1. NbSiTa (No. 156): DFT-PBEsol orientationally averaged ρλ figure of merit 12.36 10⁻¹⁶ Ω m², in-plane ρλ product 11.15 10⁻¹⁶ Ω m², ρ0 × λ (∥ c) 15.77 10⁻¹⁶ Ω m², Poisson's ratio (Voigt–Reuss–Hill average) 0.395, polycrystalline longitudinal sound velocity 4.785 km s⁻¹, transverse acoustic velocity vT in polycrystalline form 1.994 km s⁻¹